First-principles data

1. Cu7MgGe8O24 in P2/m, temperature: 300: r²SCAN 4ph scattering rate Γ_4ph normalised by the total rate for heat-carrying modes at 300 K (BTE with r2SCAN force constants) 25.2 %, phonon MFP at 50% of cumulative κ_L at 300 K from the Boltzmann transport equation with r2SCAN 3.3 nm
2. Lu5Y5Pt8Cu2Sn2Sb8 in I-4, temperature: 300: r²SCAN 4ph scattering rate Γ_4ph normalised by the total rate for heat-carrying modes at 300 K (BTE with r2SCAN force constants) 3.0 %, phonon MFP at 50% of cumulative κ_L at 300 K from the Boltzmann transport equation with r2SCAN 97.2 nm
3. Heusler Ru2ZrSn, temperature: 300: r²SCAN 4ph scattering rate Γ_4ph normalised by the total rate for heat-carrying modes at 300 K (BTE with r2SCAN force constants) 8.7 %, phonon MFP at 50% of cumulative κ_L at 300 K from the Boltzmann transport equation with r2SCAN 36.6 nm, increase in κ_L from natural abundance to isotopically pure at 300 K in r2SCAN 37.9 %
4. distrontium silicate in Pna2_1, temperature: 300: r²SCAN 4ph scattering rate Γ_4ph normalised by the total rate for heat-carrying modes at 300 K (BTE with r2SCAN force constants) 23.0 %, phonon MFP at 50% of cumulative κ_L at 300 K from the Boltzmann transport equation with r2SCAN 6.8 nm
5. Ag2CdGeTe4 in I-42m, temperature: 300: r²SCAN+rVV10 4ph scattering rate Γ_4ph normalised by the total rate for heat-carrying modes at 300 K (BTE with r2SCAN force constants) 31.6 %, phonon MFP at 50% of cumulative κ_L at 300 K from the Boltzmann transport equation with r2SCAN 12.2 nm
6. CrBS3 in R-3c, temperature: 300: r²SCAN+rVV10 4ph scattering rate Γ_4ph normalised by the total rate for heat-carrying modes at 300 K (BTE with r2SCAN force constants) 7.3 %, phonon MFP at 50% of cumulative κ_L at 300 K from the Boltzmann transport equation with r2SCAN 41.5 nm
7. yttrium heptatantalate in P-6c2, temperature: 300: r²SCAN 4ph scattering rate Γ_4ph normalised by the total rate for heat-carrying modes at 300 K (BTE with r2SCAN force constants) 17.6 %, phonon MFP at 50% of cumulative κ_L at 300 K from the Boltzmann transport equation with r2SCAN 13.4 nm
8. Al2WSiON4 in P3m1, temperature: 300: r²SCAN+rVV10 4ph scattering rate Γ_4ph normalised by the total rate for heat-carrying modes at 300 K (BTE with r2SCAN force constants) 1.6 %, phonon MFP at 50% of cumulative κ_L at 300 K from the Boltzmann transport equation with r2SCAN 155.6 nm